{"formula": "A15 Zr₃Au", "xc": "PBEsol with spin–orbit coupling", "phonon energy below which half of the resistivity at 77 K lies [meV]": 14}
{"formula": "Zr₂CN", "sg": "R3̄m", "xc": "DFT (r2SCAN)", "phonon energy below which half of the resistivity at 77 K lies [meV]": 23}
{"formula": "ErRh₂Si₂", "sg": "I4/mmm", "xc": "DFT (r2SCAN)", "phonon energy below which half of the resistivity at 77 K lies [meV]": 12}
{"formula": "DyRh2Si2", "sg": "I4/mmm", "xc": "DFT (r2SCAN)", "phonon energy below which half of the resistivity at 77 K lies [meV]": 13}
{"formula": "CaNi₃AgB", "sg": "P6/mmm", "xc": "DFT (r2SCAN)", "phonon energy below which half of the resistivity at 77 K lies [meV]": 17}
{"formula": "BaSrGa₂Si₂", "sg": "P3̄m1", "xc": "DFT (r2SCAN)", "phonon energy below which half of the resistivity at 77 K lies [meV]": 4.6}
{"formula": "ZrCuSiAs", "sg": "P4/nmm", "xc": "DFT (r2SCAN)", "phonon energy below which half of the resistivity at 77 K lies [meV]": 21}
{"formula": "Ho2NiGe6", "sg": "Amm2", "xc": "DFT (r2SCAN)", "phonon energy below which half of the resistivity at 77 K lies [meV]": 10}
{"formula": "Sr₂ZnSn₃", "sg": "P6₃/mmc", "xc": "PBEsol with spin–orbit coupling", "phonon energy below which half of the resistivity at 77 K lies [meV]": 6.7}
{"formula": "SrPtGe₃", "sg": "I4mm", "xc": "DFT (r2SCAN)", "phonon energy below which half of the resistivity at 77 K lies [meV]": 12}
{"formula": "HfRuPtZn", "sg": "F-43m", "xc": "DFT (r2SCAN)", "phonon energy below which half of the resistivity at 77 K lies [meV]": 12}
{"formula": "TaW", "sg": "P2₁/m", "xc": "PBEsol with spin–orbit coupling", "phonon energy below which half of the resistivity at 77 K lies [meV]": 18}
{"formula": "La₆Pd₁₃Zn₄", "sg": "Im3̄m", "xc": "DFT (r2SCAN)", "phonon energy below which half of the resistivity at 77 K lies [meV]": 9.5}
{"formula": "SrLaPt2As2", "sg": "P-3m1", "xc": "DFT (r2SCAN)", "phonon energy below which half of the resistivity at 77 K lies [meV]": 8.0}
{"formula": "Hf2Ag", "sg": "I4/mmm", "xc": "PBEsol with spin–orbit coupling", "phonon energy below which half of the resistivity at 77 K lies [meV]": 11}
{"formula": "Y₃Mg₃CuZn₂", "sg": "P6̄2m", "xc": "DFT (r2SCAN)", "phonon energy below which half of the resistivity at 77 K lies [meV]": 11}
{"formula": "CaBe2Ge2-type NdNi₂As₂", "xc": "DFT (r2SCAN)", "phonon energy below which half of the resistivity at 77 K lies [meV]": 8.8}
{"formula": "Cu3Au-type ScIr₃", "xc": "DFT (r2SCAN)", "phonon energy below which half of the resistivity at 77 K lies [meV]": 14}
{"formula": "MgIr2", "sg": "P63/mmc", "xc": "DFT (r2SCAN)", "phonon energy below which half of the resistivity at 77 K lies [meV]": 11}
{"formula": "YCu4Al8", "sg": "I4/mmm", "xc": "DFT (r2SCAN)", "phonon energy below which half of the resistivity at 77 K lies [meV]": 17}
{"formula": "Zr₃Ni₄Ge₄", "sg": "Immm", "xc": "DFT (r2SCAN)", "phonon energy below which half of the resistivity at 77 K lies [meV]": 16}
{"formula": "Zr₄C₂SbSe", "sg": "P6̄m2", "xc": "DFT (r2SCAN)", "phonon energy below which half of the resistivity at 77 K lies [meV]": 13}
{"formula": "SrHg₂In₂", "sg": "I4/mmm", "xc": "PBEsol with spin–orbit coupling", "phonon energy below which half of the resistivity at 77 K lies [meV]": 5.0}
{"formula": "ScNi₄Si", "sg": "Cmmm", "xc": "DFT (r2SCAN)", "phonon energy below which half of the resistivity at 77 K lies [meV]": 16}